First-principles data

compound  space group  case  functional  remark  electron effective mass m* [m_e]
AlPb2NbO6  Amm2  -  DFT-r2SCAN  doubtful  1.23
RbKS  Pnma  -  SCAN  -  0.32
C4H4O2  P-1  at 4 GPa  MN15-L  doubtful  1.87
WMoSSe3  P21/m  -  r2SCAN+D3(BJ)  doubtful  0.84
C3H6N6O5  P21/c  at 6 GPa  TM  -  4.74
WSe2  P-6m2  at 1 GPa  r2SCAN+rVV10  -  0.50
BeTe  F-43m  +1.6% biaxial strain in the (111) plane, other dimensions held  DFT-PBEsol  -  0.35
ordered In0.75Ga0.25Se  P3m1  -1.6% uniaxial strain along [11-20]  r2SCAN+D3(BJ)  -  0.13
C26H16Te2  P2/c  -  r2SCAN+D4  -  6.62
CS2  P42/mnm  +2.25% biaxial strain in the (001) plane  rVV10  doubtful  1.04
BaHfAs2O8  P-3m1  on the lattice of BaHfP2O8  SCAN  doubtful: a control may not isolate what it is meant to, or may not be quite as described  0.49
CaGa2Se2Te2  Cccm  -  DFT-PBEsol  -  0.31